Computed values

amorphous In-Ga mixed oxide with a molar In-to-Ga ratio of 1:1, O atom (bonded to 1 In and 2 Ga at 1.84 to 2.05 Å), no defects, quench #8 by DFT (r2SCAN) (remark: such values missed their lab check; a learned potential made the glass) => quadrupole coupling C_Q of ¹⁷O 5.30 MHz, field-gradient asymmetry η 0.22
amorphous In-Zn oxide (In:Zn = 1:2), O atom (bonded to 1 In and 3 Zn at 1.92 to 2.10 Å), defect-free, quenched sample 4 by DFT (r2SCAN) (remark: such values missed their lab check; a learned potential made the glass) => quadrupole coupling C_Q of ¹⁷O 2.23 MHz, field-gradient asymmetry η 0.62